When orthorhombic AlSI (Pca2₁, orthorhombic) is calculated with HSE06+D3, the volume per atom is 29.2 Å³ per atom.
We ran HSE06 on orthorhombic NaYMnO₄ (Pbcm, orthorhombic) and found that its calculated energy band gap is 1.86 eV.
When CsSnTe2 (P4/nmm) is calculated with r2SCAN+rVV10, the magnetization M is 0.00 μ_B/atom.
When the (100) surface of Si15C16P (Pm) is calculated with r2SCAN, the surface energy per unit area is 2.13 J/m2.
When orthorhombic TaCo₅(130) surface (Pmmn, orthorhombic) is calculated with r2SCAN, the surface energy per unit area is 2.43 J/m2.
When orthorhombic plumbic oxide (PbO₂) (Pnma, orthorhombic) is calculated with r2SCAN, the density ρ is 9.41 g/cm³, the decomposition energy (negative if stable) is 93 meV atom⁻¹ and the cohesive energy (E_coh) is 3.70 eV/atom. Measurements on PbO2 (rutile, P42/mnm) find a cohesive energy of 232.3 kcal/mol, or 3.358 eV per atom. Measurements on PbO2 (tetragonal, P42/mnm) find a density of 9375 kg/m³, or 9.375 g/cm³ (293 K).
When AuReN2 (P-6m2) is calculated with r2SCAN, the density ρ is 14.55 g/cm³, the decomposition energy (negative if stable) is 2 meV atom⁻¹, the cohesive energy (E_coh) is 5.17 eV/atom and the DOS at the Fermi level is 0.14 per eV per atom.
We ran HSE06 on orthorhombic GaAlS₃ (Cmc2₁, orthorhombic) and found that its calculated minimum direct energy gap is 3.65 eV.
When tetragonal V₅HTe₄ (I4/m, tetragonal) is calculated with PBEsol, the magnetization M is 0.00 μ_B/atom.
When NbMoFeCoSi2 (Pmn21) is calculated with r2SCAN, the mean energy for a set of vacant lattice sites is 1.88 eV.
We ran r2SCAN+rVV10 on cubic KNaHgTe (F-43m, cubic) and found that its density ρ is 5.27 g/cm³, its decomposition energy (negative if stable) is 98 meV atom⁻¹ and its cohesive energy (E_coh) is 2.13 eV/atom.
When CoWTe4 (Pmn21) is calculated with r2SCAN, the ΔHf is -0.02 eV/atom.